adsorbed O3 on Ru(0001) with preadsorbed O at 9.8 atoms/nm², cell cross-section 1.02 nm^2 by optB88-vdW//rev-vdW-DF2 (remark: the same calculation in rev-vdW-DF2 missed its lab check on clean surfaces; an adsorbed state may be short-lived; it may split as it lands) → adsorption energy E_ads (negative = bound) -2.68 eV
O2-adsorbed hydroxylated bixbyite Y2O3 (111) surface, 3.1 bridging OH groups/nm², molecularly adsorbed at 0.52 per nm² by r2SCAN+rVV10 (remark: not checked against measurements; the gap nearly closes, so it's sensitive to the cell and method) → adsorption energy (negative if bound) -0.28 eV
tBuNH2 adsorbed on α-quartz SiO2(0001) with 9.7 geminal silanols per nm², molecularly adsorbed at 0.70 per nm² by HSE06-D3//r2SCAN+rVV10 (remark: the same calculation in r2SCAN+rVV10 missed its lab check) → adsorption energy (negative if bound) -0.83 eV
CF3COOH adsorbed on OH-terminated amorphous HfO2 (6.7 OH nm⁻²), molecularly adsorbed at 0.84 per nm² by RPBE-D3//r2SCAN+rVV10 (remark: not checked against measurements; one small patch, and a learned potential made the glass; at best metastable, as a reacted form is lower in r2SCAN+rVV10; a bond of the surface opens) → adsorption energy (negative if bound) -0.47 eV
cyclo[C(CH2CH3)CH2CH2CH2CH] on Ni-terminated δ-Ni2Si(100) (axes b < a < c) by optB88-vdW//rev-vdW-DF2 (remark: the same calculation in rev-vdW-DF2 missed its lab check) → adsorption energy E_ads (negative = bound) -1.65 eV, formation energy with CH4(g) and H2(g) as reference states 4.23 eV
F/m-ZrO2(-111), hydroxylated, 4.5 bridging OH nm⁻², 0.75/nm² coverage by RPBE-D3//r2SCAN+rVV10 (remark: not checked against measurements; a bond of the surface opens) → adsorption energy (negative if bound) -2.78 eV, adsorption energy E_ads, with ½ E(F2) as the adsorbate reference -1.80 eV
O3 on OH-terminated hexagonal La2O3(0001) with 10.0 OH per square nanometre, molecularly adsorbed at 0.83 per nm² by rev-vdW-DF2//r2SCAN+rVV10 (remark: not checked against measurements; one of several forms of this termination; the surface is metastable, as it has a lower form) → adsorption energy (negative if bound) -1.05 eV
SiH2Cl2 on the (211) surface of rhodium by r2SCAN+rVV10//rev-vdW-DF2 (remark: the same calculation in rev-vdW-DF2 missed its lab check; the slab's lower magnetic state isn't used) → adsorption energy E_ads (negative = bound) -1.10 eV, E_form (ref. HCl(g), SiH4(g), H2(g)) -2.77 eV